First-principles data

Formula	Symmetry	System	Functional	E_vac − E_F [eV]	lab value
tetragonal NbHf2Si2(310) surface	P4/mbm, #127	-	r2SCAN meta-GGA	4.16	-
triclinic Pd13Te2(221) surface	P-1, #2	-	r2SCAN meta-GGA	4.98	-
Zr4N	Cmce	(221) surface	r2SCAN meta-GGA	3.72	-
orthorhombic Nb2CsS4(010) surface	Pnnm, #58	-	r²SCAN+rVV10	0.93	-
tetragonal ZnCaSr(105) surface	P4/nmm, #129	-	r2SCAN meta-GGA	2.79	-
trigonal Mg2LaP2(10-12) surface	P-3m1, #164	-	r2SCAN meta-GGA	3.44	-
hexagonal Ta3N(10-12) surface	P6_322, #182	-	r2SCAN meta-GGA	3.90	-
orthorhombic Sc2SiSe(010) surface	Cmcm, #63	-	r²SCAN+rVV10	3.54	-
ω-Hf(20-21) surface	-	-	r2SCAN meta-GGA	3.29	Hf (P63/mmc): work function = 3.62 eV
Hf2GaSb3	P-4m2	(112) surface	r2SCAN meta-GGA	4.48	-
SrRuSi2	P21/m	(100) surface	r2SCAN meta-GGA	2.41	-
Nb4Fe4Si7	I4/mmm	(301) surface	r2SCAN meta-GGA	4.55	-